DFT results

C7H11NO8Sr [P-1] | r²SCAN + SOC | valence spin splitting 0.00 meV | valence spin splitting coefficient α 0.00 eV Å | conduction spin splitting 0.00 meV | conduction spin splitting coefficient α 0.00 eV Å
LiTaO3 [P4/mbm] | r²SCAN + SOC | valence spin splitting 0.00 meV | valence spin splitting coefficient α 0.00 eV Å | conduction spin splitting 0.00 meV | conduction spin splitting coefficient α 0.00 eV Å
Na3H5S4O16 [P1] | r²SCAN + SOC | valence spin splitting 0.00 meV | conduction spin splitting 0.00 meV
Pt2RbSe3 [R-3m] | r²SCAN + SOC | valence spin splitting 0.00 meV | valence spin splitting coefficient α 0.00 eV Å | conduction spin splitting 0.00 meV | conduction spin splitting coefficient α 0.00 eV Å
C4H6O2N2 [P21/c] | r²SCAN + SOC | valence spin splitting 0.00 meV | valence spin splitting coefficient α 0.00 eV Å | conduction spin splitting 0.00 meV | conduction spin splitting coefficient α 0.00 eV Å
InTlNaCl3 [P21/m] | r²SCAN + SOC | valence spin splitting 0.00 meV | valence spin splitting coefficient α 0.00 eV Å | conduction spin splitting 0.00 meV | conduction spin splitting coefficient α 0.00 eV Å
Li3SrVN3 [R-3] | r²SCAN + SOC | valence spin splitting 0.00 meV | valence spin splitting coefficient α 0.00 eV Å | conduction spin splitting 0.00 meV | conduction spin splitting coefficient α 0.00 eV Å
BaTaBF10 [P2/c] | r²SCAN + SOC | valence spin splitting 0.00 meV | valence spin splitting coefficient α 0.00 eV Å | conduction spin splitting 0.00 meV | conduction spin splitting coefficient α 0.00 eV Å
Rh3InCa2O8 [R3m] | r²SCAN + SOC | valence spin splitting 11 meV | valence spin splitting coefficient α 0.12 eV Å | conduction spin splitting 0.00 meV | conduction spin splitting coefficient α 0.13 eV Å
K5AgBr6 [C2/m] | r²SCAN + SOC | valence spin splitting 0.00 meV | valence spin splitting coefficient α 0.00 eV Å | conduction spin splitting 0.00 meV | conduction spin splitting coefficient α 0.00 eV Å
Nb3Ra2FrO10 [P4/mmm] | r²SCAN + SOC | valence spin splitting 0.00 meV | valence spin splitting coefficient α 0.00 eV Å | conduction spin splitting 0.00 meV | conduction spin splitting coefficient α 0.00 eV Å
BiBa2Na2Sb [P-6m2] | r²SCAN + SOC | valence spin splitting 0.00 meV | conduction spin splitting 0.00 meV | conduction spin splitting coefficient α 0.08 eV Å
zinc tantalate [P42/mnm] | r²SCAN + SOC | valence spin splitting 0.00 meV | valence spin splitting coefficient α 0.00 eV Å | conduction spin splitting 0.00 meV | conduction spin splitting coefficient α 0.00 eV Å
KAc(NH2)4 [C2/c] | r²SCAN + SOC | valence spin splitting 0.00 meV | valence spin splitting coefficient α 0.00 eV Å | conduction spin splitting 0.00 meV | conduction spin splitting coefficient α 0.00 eV Å
TlAg2RhF6 [R-3] | r²SCAN + SOC | valence spin splitting 0.00 meV | valence spin splitting coefficient α 0.00 eV Å | conduction spin splitting 0.00 meV | conduction spin splitting coefficient α 0.00 eV Å
orthorhombic SrSnO3 [Pnma] | r²SCAN + SOC | valence spin splitting 0.00 meV | valence spin splitting coefficient α 0.00 eV Å | conduction spin splitting 0.00 meV | conduction spin splitting coefficient α 0.00 eV Å
MoLiNaO4 [Cmcm] | r²SCAN + SOC | valence spin splitting 0.00 meV | valence spin splitting coefficient α 0.00 eV Å | conduction spin splitting 0.00 meV | conduction spin splitting coefficient α 0.00 eV Å
RbAu2SbSe4 [I222] | r²SCAN + SOC | valence spin splitting 45 meV | valence spin splitting coefficient α 0.30 eV Å | conduction spin splitting 7 meV | conduction spin splitting coefficient α 0.18 eV Å
KZn2BO3Cl2 [R32] | r²SCAN + SOC | valence spin splitting 0.00 meV | conduction spin splitting 0.00 meV
Sr3Li4As2P2 [Immm] | r²SCAN + SOC | valence spin splitting 0.00 meV | valence spin splitting coefficient α 0.00 eV Å | conduction spin splitting 0.00 meV | conduction spin splitting coefficient α 0.00 eV Å
Sn2Tl2KBr7 [Imm2] | r²SCAN + SOC | valence spin splitting 28 meV | conduction spin splitting 110 meV
CsZnP3O9 [R3] | r²SCAN + SOC | valence spin splitting 0.00 meV | conduction spin splitting 0.00 meV
ReLi2H9 [Cm] | r²SCAN + SOC | valence spin splitting 33 meV | valence spin splitting coefficient α 0.29 eV Å | conduction spin splitting 26 meV | conduction spin splitting coefficient α 0.17 eV Å
antimony oxysulfide [C2/m] | r²SCAN + SOC | valence spin splitting 0.00 meV | valence spin splitting coefficient α 0.00 eV Å | conduction spin splitting 0.00 meV | conduction spin splitting coefficient α 0.00 eV Å